First-principles data

According to DFT-r2SCAN, a Pb substitutional on Bi in NdBi2O4Br (space group P4/mmm) (1 in 8) has a density of electronic states g(E) within roughly 0.4 eV on either side of the Fermi level of 0.436 states/eV per atom, a degree of spin polarisation around E_F of 95.95 %, a M_tot per cell of 11 μ_B and a maximum site-projected spin moment of 2.511 μ_B. According to HSE06@PBE, a (010)-oriented film of HfSnO4 (about 7 Å thick ({100} on the underlying tetragonal axes)) has an E_vac − E_VBM of 9.0 eV. At the DFT-PBE level, a neutral B vacancy defect in wurtzite BP (36-atom cell) (remark: doubtful: the moment doesn't fit the electron count, so bands are partly filled on this k-mesh) shows a M_tot per cell of 0.701 μ_B and a maximum site-projected spin moment of 0.130 μ_B. According to B3LYP, an In substitutional on Mg in CdI2-type MgBr2 (under -0.5% of biaxial strain in the (0001) plane, 11.1% In) has a theoretical largest eigenvalue gap in the neighborhood of the Fermi level of 2.206 eV, a theoretical E_LUMO − E_HOMO of 0.919 eV and a maximum site-projected spin moment of 0.423 μ_B. Measurements on undoped MgBr2 (P-3m1) find a band gap of 8.2 eV. According to PET-MAD-S 1.6+D3(BJ) (machine-learned potential), α-MgH2(1 0 0) surface (space group P4_2/mnm) (13.5 Å film) has a surface energy per unit area of 0.8 J m⁻². According to PET-MAD-S 1.6+D3(BJ) (machine-learned potential), Cs2TiBrCl5 (space group I4mm) has an E_f of -2.2 eV per atom. According to DFT-PBEsol, CoNiB2(0 1 0) surface (space group Amm2) (8.6 Å film) has a work function of 5.0 eV. At the DFT-PBE level, wurtzite Si0.5Ge0.5(11-20) surface (space group P6_3mc) (11.9 Å film, hydrogen-capped) shows a nucleus-to-nucleus film thickness excluding hydrogen atoms of 9.788 Å and a minimum interatomic distance excluding H atoms of 2.402 Å.